{"formula": "inverse spinel zinc orthostannate", "sg": "No. 74", "xc": "HSE06", "remark": "or more", "hole mass in HSE06, in the heaviest direction [mₑ]": 50}